Computed values

Q: What does r²SCAN+U give for BaCaCo2Fe2O7 (space group No. 1)?
A: The largest spin moment within a sphere is 3.70 μB.

Task: estimate the DFT-r2SCAN result for Y3PdPtAgIn3 (space group No. 174).
Answer: interband ε2 (0.5 eV) 20, interband ε2 (0.75 eV) 16, interband ε2 (1 eV) 24, interband ε2 (1.25 eV) 40, interband ε2 (1.5 eV) 30 and interband ε2 (2 eV) 21

Q: What does r²SCAN+rVV10 give for C12H14N4O4 (space group No. 2)?
A: The calculated least direct gap is 1.83 eV.

Task: estimate the DFT-r2SCAN result for brenkite (Ca2(CO3)F2).
Answer: distance to the next valence band 0.00 eV

Task: estimate the r²SCAN+U result for Sr3GdCoO6 (space group No. 167).
Answer: site moments (Gd) 6.84 μB

Q: What does DFT-r2SCAN give for CeIrIn (space group No. 189)?
A: The states at the Fermi level is 1.23 per eV per atom.

Q: What does DFT-r2SCAN give for Ru-99 Moessbauer spectrometry of Ti2RuS4 (space group No. 12)?
A: The isomer shift against Ru metal (Ru) is -0.66 mm/s, the quadrupole coupling (Ru) is 0.33 mm/s, the field gradient Vzz (Ru) is 4.31 ×10²¹ V/m² and the field gradient's asymmetry (Ru) is 0.39.

Task: estimate the DFT-r2SCAN result for LiLaMg2Ge2 (space group No. 164).
Answer: reflectance (450 nm) 46 %, reflectance (550 nm) 48 %, reflectance (633 nm) 46 % and reflectance (650 nm) 46 %